Within r²SCAN+rVV10//rev-vdW-DF2, Ti(CH3)Cl(a) → TiCl(a) + CH3(a) on Al-terminated Al3Ti(110) with 5.7 adsorbed Al(CH3) per nm² (1.4 nm² cell) (remark: this method puts whole depositions too far uphill; the layer rearranges into a lower form than its reference; the layer has a lower arrangement that the search missed; the search may have missed a lower arrangement of the layer) is found to have a reaction energy (each species adsorbed separately) of -0.04 eV.